Calculated properties

| Compound | Method | Remark | Result |
|---|---|---|---|
| Lu2O3 (110) with a ZrTe2 (0001) overlayer | r2SCAN+rVV10 | this method failed a lab check: work of separation | ideal work of separation (W_sep) 0.467 J/m2 |
| Ta-terminated Ta2AlC (0001)/Al3Sc (111) interface | r2SCAN+rVV10 | - | separation work 3.99 J/m2; W_adh (upper limit 2 × metal surface energy) 3.00 J/m2; Young contact angle θY 0 degrees; equilibrium interfacial distance d0 2.36 Å |
| I4/mmm VNi3(101) on P63/mmc RhTe(10-11) | r2SCAN+rVV10 | - | ideal work of separation (W_sep) 3.72 J/m2; closest atomic contact across the interface 2.34 Å; Φ(VNi3) − Φ(RhTe) 0.273 eV |
| HfGeO4 (001) with a La2O2Se (0001) overlayer | r2SCAN+rVV10 | - | ideal work of separation (W_sep) 0.941 J/m2; closest atomic contact across the interface 1.97 Å; interfacial dipole energy -1.10 eV |
| Ba2TiO4 (001) with a TiN (100) overlayer | r2SCAN+rVV10 | this method failed a lab check: work of separation | ideal work of separation (W_sep) 0.692 J/m2 |
| BaZrN2 (001) with a hexagonal YSi2 (10-10) overlayer | r2SCAN+rVV10 | this method failed a lab check: work of separation | ideal work of separation (W_sep) 1.32 J/m2 |
| I-42d AgAlTe2(110) on P-3m1 Pr2O3(01-11) | r2SCAN+rVV10 | - | ideal work of separation (W_sep) 0.994 J/m2; closest atomic contact across the interface 1.75 Å; interfacial dipole energy 1.61 eV |
| K3AuO (110) with an AlN (11-20) overlayer | r2SCAN+rVV10 | - | ideal work of separation (W_sep) 0.315 J/m2; closest atomic contact across the interface 2.85 Å; interfacial dipole energy 1.13 eV |